Calculated properties

r2SCAN gives AlDy₂FrO₅ in No. 62 a formation energy of -3.20 eV per atom. r2SCAN gives InCuMn₂ in No. 216 a net magnetic moment of 0.05 μB per atom. r²SCAN+U gives NiPd2F6 in P21/c a volume of 12.8 Å³ per atom. r²SCAN+U predicts that Al₂Ni₂O₅ in No. 51 has a largest atomic moment of 1.67 μB, a magnetisation of 0.00 T and a lead of parallel spins over the best other order of -89 meV per magnetic atom.